[r2SCAN+rVV10] Ru on W's site beside a vacancy of Se in free-standing monolayer 2H-WSe2: favoured charge state q for EF in the middle of the gap = 0.00 e
[r2SCAN+rVV10//rev-vdW-DF2] H2 adsorbed on Al-terminated θ-CuAl2(001) precovered with 15.7 Al per nm², 1.46 nm² cell (remark: the same calculation in rev-vdW-DF2 missed its lab check on clean surfaces; a stray imaginary mode, so a lower structure may lie near): adsorption energy E_ads (negative = bound) = -0.04 eV, change in adsorption energy relative to the clean surface (positive = weaker binding) = 0.01 eV
[r2SCAN+rVV10] single K atom on freestanding 1T-HfSe2 monolayer with one Se vacancy in the top Se layer, adsorption geometry, approach from the underside (remark: this method missed its lab check): z − z_mid, with z_mid the mid-plane of the sheet = -3.81 Å
[PBE0-D3(BJ)/SMD//B3LYP-D4] aqueous Ge-Si scission with HF as the etching species (Ge(SiH3)F2-SiH3 cluster for SiGe), microsolvated by 3 additional H2O, c(etchant) = 1 mol/L, direct path without an adduct (remark: this method missed its lab check): Gibbs free energy of association of the separated reactants into the reactant complex at 25 °C = 24.5 kJ mol⁻¹, ΔG‡ relative to separated reactants (Ge–F forming, Ge–Si breaking, 3 H transfers, 25 °C) = 164.2 kJ mol⁻¹, relative free energy of the product complex (PC) at 25 °C, with the sum of the isolated reactants set to zero = 10.2 kJ mol⁻¹
[RPBE//rev-vdW-DF2] SiFI* -> SiF* + I* on IrSi(011) with Si termination, in the b < a < c setting (remark: the saddle has no imaginary mode on a rigid slab): activation barrier relative to the adsorbed reactant = 0.46 eV
[r2SCAN+rVV10] (2,4-dimethylpentadienyl)(ethylcyclopentadienyl)ruthenium adsorbed on amorphous SiO2 with 4.1 OH per nm², molecular adsorption, coverage 0.69 nm⁻² (remark: this method missed its lab check; one small patch, and a learned potential made the glass; the surface is metastable, as it has a lower form): adsorption energy (negative if bound) = -1.25 eV
[LAK on r2SCAN geometries] non-crystalline Ga-Zn oxide of metal composition Ga:Zn = 1:5, Zn atom (bonded to 4 O; 3.69 Å from the defect) at an O vacancy (charge +2; the missing O was bonded to 1 Ga and 3 Zn; nearest metals Zn at 2.1 Å, Zn at 2.2 Å, Zn at 2.3 Å, Ga at 2.4 Å and Zn at 3.5 Å) (remark: such values missed their lab check; a learned potential made the glass; includes a lasting rearrangement of the glass): ⁶⁷Zn C_Q = 20.4 MHz
[HSE06 on r2SCAN geometries] AlN [#186], ordered alloy formed by replacing 1 out of every 2 Al atoms with Sc, wurtzite phase, neutral P3m1 AlScN2 cell with complete (0001) layers of Sc, sheared on the (10-10) plane in the [-12-10] direction, remaining stresses relaxed to zero (remark: on a coarse k-mesh that may miss the band edges): energy gap Eg at the strain where the r2SCAN stress is largest (top of the filled states to bottom of the empty states, vanishing if the solute adds free electrons or holes) = 4.12 eV
[RPBE] Au, diffusion of interstitial oxygen, path: the lowest for long-range travel (remark: the same calculation in PBEsol missed its lab check): ΔP_min, lowest principal value of the transition-state elastic dipole tensor less the orientational average of the ground-state one (P > 0 for expansion) = -0.9 eV, intermediate principal value of the saddle-point elastic dipole tensor relative to the orientation-averaged ground state (positive = expansive) = -0.3 eV, maximum eigenvalue of the elastic dipole difference P_saddle − ⟨Pgs⟩, with ⟨ ⟩ the average over orientations (positive = expansive) = -0.3 eV
[PBE0-D3(BJ)//ωB97X-D3(BJ)] the gas-phase dissociation CuCl → Cu + Cl (remark: not checked against measurements): bond dissociation energy (BDE) at 0 K = 3.62 eV
[transition-state theory on r2SCAN+rVV10] bare Mo(110) surface, reaction Mo(PhEt)2 → C16H19Mo* + H* (by C-H scission; Mo(PhEt)2 = bis(ethylbenzene)molybdenum) at a full inhibitor layer of butanethiol (bound by BuSH → C4H9S* + ½ H2; 5.9 per nm²), less one molecule per cell,, 1.54 nm² slab cell, gas phase at 10 Pa (remark: not checked against measurements; a structure isn't fully relaxed; an unconfirmed saddle; with estimated vibrations): log10 of the reactive sticking probability at 250 °C = -15.1
[PBE0-D3(BJ)//ωB97X-D3(BJ)] GaHCl⁺ formation from gas-phase GaH2Cl (e⁻ + GaH2Cl → GaHCl⁺ + H + 2e⁻) (remark: not checked against measurements): 0 K thermochemical threshold energy = 10.74 eV
[HSE06] Hf0.5Zr0.5O2 with tungsten on 12.5% of its cation sites and charge-compensating vacancies on 6.25% of its cation sites, in the polar orthorhombic Pca2_1 phase, σ = 0, Zr14Hf12W4O64 SQS (one configuration), monodomain, direction 1 = longest axis, direction 3 = +P defined from the fluorite structure (remark: not checked against measurements; the polar phase is strongly distorted; uncertain, as one strain is very soft): piezo coefficient d31 = -33.3 pm/V, piezo coefficient d32 = 6.9 pm/V, piezo coefficient d15 = -34.6 pm/V, piezo coefficient d24 = 3.2 pm/V
[HSE06 ΔSCF] SiO2 on the polar faces of 4H-SiC, Si atom (bonded to 4 O at 1.59 to 1.62 Å; 4.5 Å into the amorphous SiO2 from the interface at the Si face (0001) of 4H-SiC) in a stack (remark: atoms' shifts narrowly missed their lab check; one small model of the interface; the frozen core made Si's shifts 12% too large in test molecules; includes this model's interface dipole): Si 2p binding energy shift relative to the average inside the 4H-SiC = 2.29 eV
[HSE06 (relaxed in HSE06)] peroxide defect formed by hole self-trapping (charge state +2) in low-density a-InGaZnO4 (5.24 g/cm³), within a few Å of an O site at EV, initially d(O–Ga) = 1.81 Å and d(O–Zn) = 1.93, 1.95 Å, EF = EC, vs. pristine film (remark: a learned potential made the glass; not checked against measurements, and a related check on crystals missed; one site in one model): E^f (q = +2) = 4.05 eV
[LAK + Landauer transport] O interstitial solute at the 86° (8 -9 1 5)/(4 -3 -1 -15) asymmetric GB in hcp-Ru, MLFF-screened site, rank 11 out of 143 counting from the most stable, areal solute concentration 0.97 atoms/nm² (remark: the same calculation in r2SCAN missed its lab check on pure metals' clean boundaries): added area-specific resistance vs. the undoped boundary = -0.009 fΩ m², areal resistance = 0.813 fΩ m², mean electron reflectance with the (8 -9 1 5) grain as the incident side = 54.2 %, mean electron reflectance with the (4 -3 -1 -15) grain as the incident side = 60.2 %, Landauer–Büttiker conductance per unit area = 0.7037 ×10¹⁵ S/m²
[r2SCAN with HSE06 band edges] Si2CN4 [Aea2], B on Si's site, with the pure elements as reservoirs (remark: not checked against measurements): midgap formation energy = 1.46 eV, favored charge state for the Fermi level at the gap center = -1 e
[ωB97M-V/SMD//B3LYP-D4 with no outer waters] anation of [Ga(H2O)6]³⁺ by C2H2N3⁻ in aqueous medium to yield [Ga(C2H3N3)(OH)(H2O)4]²⁺ and H2O, ligand, in any protonation state: 1,2,3-triazole (remark: this method missed its lab check; the method's mean absolute error on like measurements is 8.1 log units): log K for binding at 25 °C = 17.8, standard Gibbs free energy change for the reaction at 25 °C = -101.8 kJ mol⁻¹
[RPBE on rescaled r2SCAN geometries] Nb [#229], vacancy-trapped hydrogen, H adjacent to 5 Nb: vacancy trapping energy of interstitial hydrogen neglecting zero-point energy (positive when trapping is favorable) = 0.31 eV, trapping energy of interstitial hydrogen at the vacancy (positive if trapping is favourable, including r2SCAN zero-point energy) = 0.39 eV
[r2SCAN+rVV10//rev-vdW-DF2] reaction Al(CH3)3Cl* + TiCpCl2* → Ti(CH3)CpCl2* + Al(CH3)2Cl* on Al-terminated Al3Ti(110) (remark: this method puts whole depositions too far uphill; may include the slab's own magnetism; an adsorbate has partly split): reaction energy for separately adsorbed reactants and products = 0.59 eV
[PBEsol ΔSCF on r2SCAN+rVV10 geometries] monoclinic HfO2(001) hydroxylated to 7.6 bridged OH groups/nm², C atom (in C6H16HfN2; bonded to 2 H, N and C; one of 2 alike) of the adsorbed product of the step O-H* + O-Hf(NEtMe)3* → (O)2Hf(NEtMe)2* + HNEtMe (earlier: Hf(NEtMe)4 binds at O-H and loses NEtMe as HNEtMe), surface coverage 0.95 nm⁻² (remark: its lab check passed, but had no case like this; the product may have lower forms): carbon 1s ionisation energy referred to the adsorbate-free surface's vacuum level after calibration against a single measured line = 290.71 eV
[r2SCAN] InP(110) [#216], 18.8 Å thick slab, relaxed (1×1) surface cell, cleaved between planes 2.09 Å apart, both surfaces terminated by In and P (remark: on a k-mesh that may miss the band edges): calculated slab Eg (incl. surface states) = 1.30 eV
[r2SCAN] alpha-Al2O3 [R-3c], C on O's site next to C on O's site, charge +2 (remark: such values missed their lab check): initial-state O 1s core-level binding energy shift relative to the pristine crystal for an atom 2.4 Å from the defect center = 0.84 eV, initial-state O 1s core-level shift (CLS, binding-energy scale) from the perfect lattice for one atom in the shell 2.5 Å from the defect center, ranked 3rd of the shell's 3 site classes by decreasing value = 0.67 eV, initial-state O 1s core-level shift (ΔBE) from pristine bulk for one atom in the shell 2.5 Å from the defect center, ranked 2nd of the shell's 3 site classes by decreasing value = 0.97 eV, initial-state ΔEB(O 1s), defective minus perfect crystal, for a single atom 2.5 Å from the defect centre (highest signed value of 3 site types there) = 1.14 eV, initial-state O 1s core-level binding energy shift relative to the pristine crystal for an atom 3.0 Å from the defect center = 1.41 eV, initial-state O 1s core-level binding energy shift relative to the pristine crystal for an atom 3.2 Å from the defect center = 1.04 eV
[r2SCAN+rVV10] Sr/Mo co-substituted Pca2₁ ZrO2 (Sr on 6.25% of cation sites, Mo on 6.25% of cation sites), no applied stress, one SQS realization with cell contents Zr28Sr2Mo2O64: average Z*_Born(Sr) = 2.64 e, average Z*_Born(Zr) = 5.42 e, average Z*_Born(Mo) = 6.41 e, average Z*_Born(O) = -2.65 e
[r2SCAN-D4/SMD//B3LYP-D4] the aqueous cleavage of the Si-Cl bond of Si(SiH3)3-Cl (a cluster model of silicon after a halogen's etch) by HF, 3 further explicit waters, etchant at 1 mol/L, associative path (remark: this method missed its lab check; no saddle was found, so a constrained structure stands in for it): relative free energy of TS2 at 25 °C (Si-Cl cleavage, separated reactants taken as zero) = 63.9 kJ mol⁻¹
[detailed balance with unit sticking on rev-vdW-DF2] HN(CH3)2 adsorbed on W(110) (remark: this method missed its lab check on binding energies): log10 k_des (s⁻¹) at 200 °C = 3.0, log10 k_des (s⁻¹) at 300 °C = 5.4, log10 k_des (s⁻¹) at 400 °C = 7.0
[transition-state theory on rev-vdW-DF2//r2SCAN+rVV10] clean CoSi2(111) whose top three atomic planes are Si, Co and Si, in that order, reaction Hf(NMe2)4 → Hf(NMe2)3* + NMe2* (Hf(NMe2)4 = tetrakis(dimethylamido)hafnium), 1.10 nm² slab cell, gas phase at 10 Pa (remark: this method missed its lab check on sticking probabilities; crowded by its periodic images): base-10 logarithm of the unimolecular rate constant from the adsorbed state in s⁻¹ at 250 °C = 8.0
[scalar-relativistic r2SCAN] an isolated pair of neutral Zr and Pb atoms, lowest electronic state found, relative to the separate atoms (remark: not checked against measurements): interatomic potential at 0.8 Å = 741.3 eV, interatomic potential at 0.9 Å = 456.0 eV, interatomic potential at 1 Å = 289.5 eV
[r2SCAN] N-for-O substitution in amorphous In-Ga oxide with 1 In to every 5 Ga, O site, d(O–Ga) = 1.91, 2.06, 2.07 Å and d(O–In) = 2.33 Å in the defect-free cell (remark: a learned potential made the glass; not checked against measurements, and a related check on crystals missed; a single hole may be bound too weakly; one site in one model): effective correlation energy U = -0.18 eV
[HISS] interstitial O in amorphous In-Zn oxide (In:Zn = 2:1), at a site where it rests at charge 0 as a peroxide ion, with O bonded to Zn at 2.02 Å, In at 2.31 Å, and O bonded to In at 2.12 Å, Zn at 2.15 Å, Zn at 2.16 Å (remark: a learned potential made the glass; not checked against measurements, and a related check on crystals missed; a single hole may be bound too weakly; one site in one model; a lower form of another sort isn't counted): (0/-) CTL below the CBM = 0.27 eV, (-/2-) CTL below the CBM = 1.69 eV, (0/-) CTL above the VBM = 2.48 eV, (-/2-) CTL above the VBM = 1.05 eV
[PBEsol] PbTiO3 with the perovskite structure, fully optimized at 0 GPa, space group P4mm, pseudocubic axes chosen so that a ≤ b ≤ c (remark: not checked against measurements; functionals give different forms of the perovskite cell; the cell is polar, so this may be a frozen ferroelectric's response): point-charge polarization with formal ionic charges = 65.4 μC/cm²
[r2SCAN+rVV10] Si(111) with one F on each top Si atom, etch step ClF(g) → Cl (on the site's own Si) + F (on the site's own Si), with the surface's Si-Si (the named bond) and Si-F parted (the first reaction of ClF near the Si-Si back bond of (*Si)3SiF), 1.15 nm² supercell: zero-point correction to the activation barrier from the adsorbed state = -0.05 eV, ZPE correction to ETS (referenced to separated reactants) = -0.02 eV, ZPE correction to E_ads before reaction = 0.03 eV, zero-point contribution to the reaction energy, referenced to the separated reactants and taken to the product = 0.06 eV